DFT results

Calculations on tetragonal Ir2MoSi (space group #123) with r2SCAN yield a formation energy of -0.46 eV/atom.
Calculations on cubic AlCu4Sc (space group #216) with r2SCAN yield an absorption of a small sphere in water (400 to 700 nm) of 15 μm²/μm³ and an absorption of a small sphere in water (700 to 1350 nm) of 1.7 μm²/μm³.
With r2SCAN, we obtain for monoclinic manganese gallium sulfide an elastic constant (C44) of 31.5 GPa, an elastic constant (C55) of 20.6 GPa, an elastic constant (C66) of 27.8 GPa, an elastic constant (C15) of -0.1 GPa, an elastic constant (C25) of -10.6 GPa and an elastic constant (C35) of -11.2 GPa.
Calculations on hexagonal Ge4Ni6Sr (space group #187) with r2SCAN yield a field gradient Vzz (Sr) of -1.72 ×10²¹ V/m², a field gradient's asymmetry (Sr) of 0.00, a quadrupole coupling size (Sr) of 12.7 MHz and a highest NQR line (Sr) of 2.11 MHz.
Calculations on triclinic AlNb2Ta8 (space group #2) with r2SCAN yield a field gradient Vzz (Nb) of -1.43 ×10²¹ V/m², a field gradient's asymmetry (Nb) of 0.28, a quadrupole coupling size (Nb) of 11.1 MHz, a highest NQR line (Nb) of 1.84 MHz, a field gradient Vzz (Al) of 2.05 ×10²¹ V/m² and a field gradient's asymmetry (Al) of 0.08.
With HSE06, we obtain for cubic Ba2O6RhTa (space group #225) a calculated band gap of 3.05 eV.
With r²SCAN+rVV10, we obtain for orthorhombic BaLa2Se4 (space group #62) a nearest neighbours (La–Se) of 2.92 Å and a nearest neighbours (Ba–Se) of 3.31 Å.
With r2SCAN, we obtain for orthorhombic C2FeHo (space group #38) (remark: 4f moments left out) a log moment slope with log volume of 1.33 and a hydrostatic bulk modulus of 153 GPa.
Calculations on orthorhombic Hf5Ru6Sn (space group #71) with r2SCAN yield a sunlight absorbed by an opaque piece of 48 %, a daylight through a 10 nm film of 21 %, a width of hyperbolic range of 0.00 eV and a mean interband ε2 from 800 to 2500 nm of 26.
Calculations on monoclinic AgBa4Ir (space group #15) with r2SCAN yield a mean Bader basin volume (Ba) of 35.8 Å³, a mean Bader basin volume (Ir) of 48.7 Å³ and a mean Bader basin volume (Ag) of 51.9 Å³.
With r2SCAN, we obtain for tetragonal Au2Cu9Pd (space group #123) a shear modulus of 60.8 GPa, a Young's modulus of 163 GPa, a Poisson ratio of 0.34, a density of 11.6 g/cm³, a hydrostatic bulk modulus of 165 GPa and a universal anisotropy index of 1.0.
Calculations on tetragonal Au3BiGa4Sr2 (space group #115) with r2SCAN yield a colour CIELAB (L*) of 80, a colour CIELAB (a*) of 2, a colour CIELAB (b*) of 2 and a colour CIELAB (C*) of 2.